Calculated properties

formula	symmetry	system	functional	result
monoclinic silver aluminum selenide (AgAlSe2)	No. 14	temperature: 300	Boltzmann equation in PET-MAD, on a structure that the potential relaxed and DFT didn't	share of the lattice thermal conductivity that is tunnelling between modes at 300 K by the Boltzmann equation in a learned potential 42.82 %; share of the heat-carrying phonons' scattering that is by four-phonon collisions at 300 K by the Boltzmann equation in a learned potential 21.0 %; free path beyond which half of the heat is carried at 300 K by the Boltzmann equation in a learned potential 5.6 nm; lattice thermal conductivity along a at 300 K by the Boltzmann equation in a learned potential 0.47 W/(m K); lattice thermal conductivity along b at 300 K by the Boltzmann equation in a learned potential 0.39 W/(m K); lattice thermal conductivity along c at 300 K by the Boltzmann equation in a learned potential 0.39 W/(m K)
(101)-oriented tetragonal Fe-Co-Pt compound FeCoPt surface	No. 107	-	r²SCAN	surface energy 2.2 J/m2
monoclinic AlBS3	No. 9	-	time-dependent r2SCAN	main peak of electron energy loss by TDDFT 20.1 eV
PdBe2	Fd-3m	-	DFT-LDA	volume 10 Å³/atom